First-principles data

SnPtS2Se2 [Pm] by HSEsol => calculated direct band gap 1.083 eV
ordered SrZr0.5Hf0.5O3 [Pmm2] by HSE06@PBE => calculated direct band gap 5.725 eV